Crystal  Space group  Case  Functional  Surface formation energy [J/m²]
AlInCu2SeS3(1-10)  P1  -  r²SCAN+rVV10  0.67
Pd3Se4  Fd-3m  (110) surface  r²SCAN+rVV10  0.81
InCd(21-31)  P6_3/mmc  -  r²SCAN+rVV10  0.59
Al3Tc3Hf2Sc4(01-13)  P-3m1  -  r2SCAN  1.94